Calculated properties

Formula & Symmetry & Functional & Result \\
\hline
In$_{2}$PBi & R3m, #160 & PBEsol & density of states within about 0.2 eV of the Fermi level 0.156 states/eV per atom; mean Fermi velocity 3.882 10⁵ m/s \\
GeSi$_{6}$C & Pm, #6 & r2SCAN & density of states within about 0.2 eV of the Fermi level 0.065 states/eV per atom \\